compound  case  theory  remark  result
face-centered cubic elemental silver  V$_\text{Ag}$-mediated Zn$_\text{Ag}$ diffusion, path: the lowest for long-range travel  GGA-PBEsol  a rival form or path lies close; this method missed its lab check  migration energy E$_m$ at ΔV/V$_0$ = -1.5% (hydrostatic) 0.606 eV; migration energy E$_m$ at ΔV/V$_0$ = +1.5% (hydrostatic) 0.558 eV; lowest migration barrier over all orientations under -2% biaxial strain in the (111) plane 0.574 eV; lowest migration barrier over all orientations under +2% biaxial strain in the (111) plane 0.517 eV; diffusion barrier for the most favourable orientation under uniaxial [100] loading, strain -1% 0.562 eV; diffusion barrier for the most favourable orientation under uniaxial [100] loading, strain +1% 0.534 eV
argutite (germanium oxide)  Pd diffusing interstitially, path: the lowest for long-range travel along one line, charge +2  r²SCAN  not checked against measurements  migration energy E$_m$ at ΔV/V$_0$ = -1.5% (hydrostatic) 0.912 eV; migration energy E$_m$ at ΔV/V$_0$ = +1.5% (hydrostatic) 0.898 eV; migration barrier E$_m$ (ε$_{biaxial}$ = -2%, (001) plane) 0.940 eV; migration barrier E$_m$ (ε$_{biaxial}$ = +2%, (001) plane) 0.796 eV; diffusion barrier for the most favourable orientation under uniaxial [100] loading, strain -1% 0.972 eV; diffusion barrier for the most favourable orientation under uniaxial [100] loading, strain +1% 0.951 eV